DFT results

With DFT (LDA), we obtain for trigonal ordered GeS1.25Te0.75 (space group P3m1) (remark: doubtful: it includes the strain energy of another functional's geometry) an E_f of -0.17 eV/atom.
With DFT (PBEsol), we obtain for tetragonal Pt9Fe2Mn (space group P4/mmm) (remark: not the ground state) an E_f of -0.22 eV/atom.
Calculations on hexagonal tin monoselenide (space group P-6m2) with RPA@r²SCAN (remark: doubtful: it includes the strain energy of another functional's geometry) yield an E_f of -0.27 eV/atom. In experiments on SnSe (Pnma), the formation enthalpy is -88.7 kJ/mol (298.15 K).
With r²SCAN+rVV10, we obtain for tetragonal Al5Co4Ta (space group P4/mmm) an E_f of -0.48 eV/atom.
Calculations on orthorhombic MgGaZn2 (space group Pmma) with optB88-vdW (remark: doubtful: it includes the strain energy of another functional's geometry) yield an E_f of -0.02 eV/atom.
Calculations on tetragonal triuranium silicide (space group I4/mcm) with DFT (r2SCAN) yield an E_f of -0.26 eV/atom. Experimentally, it has a formation enthalpy of -22 kcal/mol (298 K).
With r²SCAN-L, we obtain for trigonal Pt2RhAl5 (space group P3m1) (remark: doubtful: it includes the strain energy of another functional's geometry) an E_f of -0.42 eV/atom.
Calculations on rhombohedral C4F6 (space group R-3m) with PET-MAD-S 1.6+D3(BJ) (machine-learned potential) yield an E_f of -1.19 eV/atom.
Calculations on triclinic In3LaY4O12 (space group P-1) with OFR2 (remark: doubtful: it includes the strain energy of another functional's geometry) yield an E_f of -2.85 eV/atom.
With DFT (r2SCAN), we obtain for Mg3Cu3Bi4 (space group P-43m) an E_f of 0.11 eV/atom.
Calculations on cubic GaPtHfLi (space group F-43m) with RPA@r²SCAN yield an E_f of -0.85 eV/atom.
With DFT (PBEsol), we obtain for hexagonal Ir3YSi2 (space group P6/mmm) an E_f of -0.94 eV/atom.